With r²SCAN with HSE06 band edges, we obtain for a film of HfNi2Ga on SiGe (110) (remark: this method failed its lab check) an electron barrier of 0.59 eV and a hole barrier of 0.45 eV.